Calculated properties

compound & case & method & remark & ¹⁷O QCC (C_Q) [MHz] \\
\hline
amorphous InGaZnO$_4$ quenched at 3 K/ps & O atom (bonded to 3 In and 1 Ga at 1.98 to 2.34 Å), quenched, defect-free, sample ID 5 & HSE06 on r2SCAN geometries & such values missed their lab check; a learned potential made the glass & -2.89 \\